Simulation summary

r2SCAN meta-GGA predicts that tetragonal Ta₃Mo₂Fe [P4/mmm, #123] has an E_form of -0.13 eV atom⁻¹.
r²SCAN+rVV10 shifted to the HSE06 gap predicts that monoclinic K₄InCl₅ [C2/m, #12] has a n_∞ of 1.69, an electronic dielectric constant of 2.86, a refractive index at 589 nm of 1.73, a Δn (long-wavelength limit) of 0.003, a Δn(589 nm) of 0.002 and an Abbe number of 24.
r2SCAN meta-GGA gives hexagonal Zr₂TaZn₆ [P6/mmm, #191] a free-carrier plasma energy without interband screening of 3.58 eV, a lowest bare plasma energy over all polarisations of 3.00 eV, a lowest plasmon excitation energy of 15.98 eV, an absorptance averaged over the solar spectrum in the opaque limit of 48 %, a daylight transmission at 10 nm thickness of 27 % and a spectral width of the hyperbolic regime of 0.00 eV.
r²SCAN+U predicts that AcMoO4 [I41/a] has a volume per atom of 15.4 Å³/atom.